Computed values

CoSi (space group P2_13, no. 198) by PBEsol + defect scattering theory (remark: not checked against measurements; only the initial slope, as a whole at.% may add far less; the functionals differ widely) -> residual resistivity per at.% of excess Co (dilute limit, with Co on Si's site as the compensating defect) 175 μΩ cm